Computed values

GGA-PBEsol predicts that ordered In0.5Ga0.5P0.5Sb0.5 (R3m) (under biaxial strain of -1% in the (0001) plane) has a strain normal to the (0001) plane of 0.603 %.
GGA-PBE gives YScGaN3 (P3m1) (under biaxial strain of -1% in the (0001) plane) a strain normal to the (0001) plane of 0.486 %.
r²SCAN gives Ti2W2AlC3 (P3m1) (under biaxial strain of +1% in the (0001) plane) a strain normal to the (0001) plane of -0.664 %.
PBE+D3(BJ) predicts that WS2 (tungsten disulfide) (P6_3/mmc) (under biaxial strain of -1.2% in the (0001) plane) has a strain normal to the (0001) plane of 0.406 %.
PBE+D3(BJ) gives TaW2MoSe8 (P3m1) (under biaxial strain of -3.6% in the (0001) plane) a strain normal to the (0001) plane of 1.423 %.
GGA-PBEsol gives TiNb3Al2C2 (P3m1) (under biaxial strain of +1.2% in the (0001) plane) a strain normal to the (0001) plane of -0.875 %.
GGA-PBE gives 2H-ScCuO2 (P6_3/mmc) (under biaxial strain of +0.8% in the (0001) plane) a strain normal to the (0001) plane of -0.428 %.
GGA-PBE gives ordered Mg0.5Cd0.5S0.5Te0.5 (P3m1) (under biaxial strain of +1% in the (0001) plane) a strain normal to the (0001) plane of -0.802 %.
GGA-PBE gives ordered Hg0.5Zn0.5SnO3 (R3) (under biaxial strain of +1.2% in the (0001) plane) a strain normal to the (0001) plane of -1.058 %.
GGA-PBEsol gives GaAlAsSb (R3m) (+1.6% biaxial strain in the (0001) plane) a strain normal to the (0001) plane of -0.851 %.
GGA-PBE predicts that HgTe (P3221) (+1% biaxial strain in the (0001) plane) has a strain normal to the (0001) plane of -0.399 %.
GGA-PBEsol predicts that PbNb2O6 (R3) (+0.5% biaxial strain in the (0001) plane) has a strain normal to the (0001) plane of -0.066 %.
GGA-PBEsol gives LaCrGe3 (P63/mmc) (-3% biaxial strain in the (0001) plane) a strain normal to the (0001) plane of 1.684 %.
PBE+D3(BJ) gives HfSnSe4 (P-3m1) (under biaxial strain of -1.6% in the (0001) plane) a strain normal to the (0001) plane of 0.896 %.
GGA-PBEsol predicts that La2CoNi7Zn2 (P-6m2) (+2% biaxial strain in the (0001) plane) has a strain normal to the (0001) plane of -1.397 %.
GGA-PBEsol gives CdZnSn2O6 (R3) (+0.5% biaxial strain in the (0001) plane) a strain normal to the (0001) plane of -0.503 %.
GGA-PBEsol predicts that TaSiC2 (P6_3mc) (under biaxial strain of +3.6% in the (0001) plane) has a strain normal to the (0001) plane of -2.821 %.
GGA-PBEsol predicts that ordered Sn0.75Si0.25O2 (R-3) (under biaxial strain of +0.8% in the (0001) plane) has a strain normal to the (0001) plane of -0.411 %.
GGA-PBE gives ZrMoN2 (P-3m1) (under biaxial strain of -3% in the (0001) plane) a strain normal to the (0001) plane of 1.481 %.
PBE+D3(BJ) predicts that ordered Zr0.5Ti0.5SeS (P3m1) (under biaxial strain of +0.5% in the (0001) plane) has a strain normal to the (0001) plane of -0.207 %.
GGA-PBE predicts that AgCuBr2 (P3m1) (under biaxial strain of +1.5% in the (0001) plane) has a strain normal to the (0001) plane of -1.410 %.
rev-vdW-DF2 predicts that 2H-WTe2 (P63/mmc) (-4.5% biaxial strain in the (0001) plane) has a strain normal to the (0001) plane of 2.373 %.
GGA-PBEsol predicts that ordered Ga0.75Al0.25As (P3m1) (under biaxial strain of +1% in the (0001) plane) has a strain normal to the (0001) plane of -0.429 %.
GGA-PBEsol predicts that LiNbO3-type TiFeO3 (under biaxial strain of +0.75% in the (0001) plane) has a strain normal to the (0001) plane of -0.783 %.